Simulation summary

DFT (PBE) predicts that the neutral Cu interstitial (Cu_i) in lanthanum scandium indium nitride La3Sc2InN6 (P3m1, #156) (36-atom cell) (remark: doubtful) has a net spin magnetic moment per cell of 0.346 μ_B and a largest on-site spin moment of 0.020 μ_B. optB88-vdW gives the (010) surface of barium nitride BaN2 (C2/c, #15) (4.4 Å film) a WF of 1.50 eV. PBE0@PBE gives a free-standing 2D crystal of ZrPtS2Se2 (Pm, #6) (4 layers) a theoretical bandgap energy of 1.51 eV. DFT (PBE) gives the manganese cobalt bismuth antimonide MnCoBi2Sb2 (Pm, #6) (remark: doubtful: the cell and its end members may not have kept one structure) a mixing energy relative to MnCoSb4 and MnCoBi4 in the P2/m structure of 7.516 meV per atom.